formula	space group	system	method	remark	result
Mo2GaC MAX phase	#194	-	r2SCAN	-	formation energy -0.13 eV/atom
WC-type WN	-	(0001) surface plane	r2SCAN	on (0001), with the saddle 0.30 eV below the gas	barrier to splitting gaseous H2O in r2SCAN 0.00 eV